First-principles data

formula & symmetry & method & D(E) averaged from about 0.4 eV below to about 0.4 eV above E_F [states/eV per atom] & spin polarisation near the Fermi level [%] \\
\hline
Np2Se5 (neptunium selenide) & P42/nmc, #137 & v2-sregTM & 0.806 & 82.07 \\